Calculated properties

When Be replacing Hf (BeHf) in m-hafnium oxide (net charge -2 e) is calculated with r²SCAN (remark: such values missed their lab check), the initial-state O 1s BE shift vs. pristine bulk (one atom, 3.4 Å from defect center) is -0.31 eV and the initial-state O 1s BE shift vs. pristine bulk (one atom, 4.7 Å from defect center) is -0.56 eV.
We ran r²SCAN on As on Si's site next to S on O's site in alpha-quartz SiO2 (P3221) (charge +1) (remark: such values missed their lab check) and found that its initial-state O 1s BE shift vs. pristine bulk (one atom, 3.7 Å from defect center) is 0.65 eV and its initial-state O 1s BE shift vs. pristine bulk (one atom, 3.8 Å from defect center) is 0.74 eV.
When an interstitial N atom (N_i) in HZO (No. 7) (polar orthorhombic phase, alternating Hf/Zr (001) layers, charge state -1, O site coordinated by 2 Zr (2.04–2.16 Å) and 1 Hf (2.13 Å)) is calculated with r²SCAN (remark: such values missed their lab check), the initial-state O 1s core-level binding energy shift relative to the pristine crystal for an atom 3.0 Å from the defect center (higher value of 2 inequivalent site types at that distance) is -0.24 eV, the oxygen 1s initial-state core-level shift (CLS) in binding energy with respect to the pristine crystal, for the one atom with the lower value among 2 inequivalent types 3.2 Å from the center of the defect is -0.24 eV, the O 1s BE(defective) − BE(pristine), initial state only, 2-atom mean for the higher-valued of 2 kinds of site at 3.2 Å from the defect centre is -0.11 eV and the initial-state O 1s BE shift vs. pristine bulk (one atom, 4.2 Å from defect center) is -0.24 eV.
When C replacing Al next to an O-site vacancy (CAl–VO) in alpha-alumina (net charge +3 e) is calculated with r²SCAN (remark: such values missed their lab check), the oxygen 1s initial-state core-level shift (CLS) in binding energy with respect to the pristine crystal, for the one atom with the lower value among 2 inequivalent types 1.2 Å from the center of the defect is 3.56 eV, the initial-state O 1s core-level binding energy shift relative to the pristine crystal for an atom 1.2 Å from the defect center (higher value of 2 inequivalent site types at that distance) is 3.72 eV, the initial-state O 1s BE shift vs. pristine bulk (one atom, 1.6 Å from defect center) is 3.49 eV, the initial-state O 1s BE shift vs. pristine bulk (one atom, 2.5 Å from defect center) is 1.30 eV, the O 1s core-electron binding energy shift ΔCEBE referenced to defect-free bulk (initial-state model, mean of 2 atoms at a distance of 2.8 Å from the defect centre) is 1.25 eV and the oxygen 1s initial-state core-level shift (CLS) in binding energy with respect to the pristine crystal, for the one atom with the lower value among 2 inequivalent types 3.1 Å from the center of the defect is -0.70 eV.
When C replacing O next to C replacing O (CO–CO) in beta-gallium oxide (q = +2, 3-fold coordinated O site, host O–Ga bond lengths 1.84–1.94 Å) is calculated with r²SCAN (remark: such values missed their lab check), the initial-state O 1s BE shift vs. pristine bulk (one atom, 2.7 Å from defect center) is 0.67 eV, the O 1s core-electron binding energy shift ΔCEBE referenced to defect-free bulk (initial-state model, mean of 2 atoms at a distance of 2.8 Å from the defect centre) is 0.65 eV, the initial-state O 1s BE shift vs. pristine bulk (one atom, 3.3 Å from defect center) is 0.79 eV, the initial-state O 1s BE shift vs. pristine bulk (one atom, 3.5 Å from defect center) is 1.19 eV, the initial-state O 1s BE shift vs. pristine bulk (one atom, 3.6 Å from defect center) is 0.89 eV and the initial-state O 1s BE shift vs. pristine bulk (one atom, 3.7 Å from defect center) is 0.91 eV.
We ran r²SCAN on Pd replacing Zr (PdZr) in baddeleyite (zirconia) (net charge 0 e) (remark: such values missed their lab check) and found that its initial-state O 1s BE shift vs. pristine bulk (one atom, 2.9 Å from defect center) is -0.64 eV, its initial-state O 1s BE shift vs. pristine bulk (one atom, 3.5 Å from defect center) is 0.02 eV and its initial-state O 1s BE shift vs. pristine bulk (one atom, 3.7 Å from defect center) is 0.05 eV.